Compound	Symmetry	Functional	Lowest zone-center optical phonon frequency from r2SCAN (imaginary modes shown as negative) [cm⁻¹]	Highest Γ-point phonon frequency without LO-TO splitting (r2SCAN) [cm⁻¹]	r2SCAN minimum phonon frequency ω$_{min}$ over cell-doubling modes (< 0 if imaginary) [cm⁻¹]	r2SCAN imaginary soft-mode frequency (most negative value, 0 if none) [cm⁻¹]	Upper limit of the r2SCAN phonon spectrum [cm⁻¹]	avg. phonon freq. (DFT, r2SCAN) [cm⁻¹]
silver zinc indium sulfide (Ag$_{2}$ZnIn$_{2}$S$_{5}$)	C222$_{1}$, No. 20	r²SCAN+rVV10, harmonic	23	347	19	0	355	182
orthorhombic Bi$_{2}$SiO$_{5}$	Cmc2$_{1}$, No. 36	r²SCAN, harmonic	56	1032	26	0	1075	367